formula, system, theory, remark, change in adsorption energy relative to the clean surface (positive = weaker binding) [eV]
SiHCl2 adsorbed on Si-terminated CoSi2(111) carrying 3.4 preadsorbed C2H5C5H4 per nm², in-plane cell area 1.49 nm², optB88-vdW//rev-vdW-DF2, the same calculation in rev-vdW-DF2 missed its lab check on clean surfaces; the layer has a lower arrangement that the search missed; the clean surface's cell may differ in width, 0.18
SiH(CH3)3 on acac-precovered Ir(111) (3.1 acac/nm²), "1.61 nm² cell, acac: acetylacetonate", RPBE//rev-vdW-DF2, the same calculation in rev-vdW-DF2 missed its lab check on clean surfaces; it may split as it lands; the layer has a lower arrangement that the search missed; the search may have missed a lower arrangement of the layer; the clean surface's cell may differ in width, -0.03
N2 on (CH3)3CN-precovered Mo(110) (2.9 (CH3)3CN/nm²), in-plane cell area 1.75 nm², r2SCAN+rVV10//rev-vdW-DF2, the same calculation in rev-vdW-DF2 missed its lab check on clean surfaces; the clean surface's cell may differ in width, 0.11
RuCl2(CO)3 on NH-precovered Ru(0001) (7.9 NH/nm²), in-plane cell area 1.02 nm², r2SCAN+rVV10//rev-vdW-DF2, "the same calculation in rev-vdW-DF2 missed its lab check on clean surfaces; the layer rearranges into a higher form than its reference, and a lower one may exist; an adsorbed state may be short-lived; it may split as it lands", 1.32
Rh(EtCp)(chd) adsorbed on Rh(111) precovered with 7.6 O per nm², "1.57 nm² cell, chd: 1,3-cyclohexadiene", RPBE//rev-vdW-DF2, "the same calculation in rev-vdW-DF2 missed its lab check on clean surfaces; the layer rearranges into a lower form than its reference; includes a transfer of charge that depends on the cell, and is probably overstated; the layer has a lower arrangement that the search missed; the search may have missed a lower arrangement of the layer; it binds differently on the clean surface", -0.57